AlTe (F$\bar{4}$3m, cubic); HSE06+D3(BJ) (remark: doubtful: it includes the strain energy of another functional's geometry); total energy with respect to the R3m structure 600.5 meV per atom